Shear modulus: theory against experiment

rhombohedral B4C (R-3m): expt.: 200 GPa (300 K, value depends on density) | calculated: DFT-r2SCAN 189 GPa; DFT-HSE06 190 GPa; DFT-PBE 176 GPa
bcc Cr: expt.: 115.3 GPa (bcc) | calculated: DFT-PBEsol 134.2 GPa; DFT-HSE06 100 GPa; DFT-r2SCAN 128.9 GPa
rock-salt PbTe (Fm-3m): expt.: 21.1 GPa (300 K, from measured sound speeds, ultrasonic pulse-echo) | calculated: DFT (LDA) 29.86 GPa; PBE0 26.9 GPa; rVV10 23.8 GPa
zinc blende ZnS (F-43m): expt.: 32.3 GPa (sphalerite); 31.5 GPa (sphalerite, 298 K); 33 GPa (cubic, 293 K, polycrystal average from single-crystal data) | calculated: DFT (LDA) 36.93 GPa; PBEsol+D3(BJ) 34.5 GPa; PET-MAD-S 1.6+D3(BJ) (machine-learned potential) 34.41 GPa